DFT results

Formula  Space group  Case  Method  Remark  Ideal tensile strength σ_ideal at the first Cauchy stress maximum [GPa]  Engineering tensile strain at peak stress [%]  Relative change in ideal tensile strength (ITS) compared with the undoped material [%]
copper  Fm3̄m  ordered Ni-for-Cu substitution (1 per 16 Cu sites), Cu₁₅Ni, no net charge, symmetry Im-3m, stretched along [110], other stresses zero  RPBE  not checked against measurements; earlier instabilities weren't tested  4.75  7.5  7.1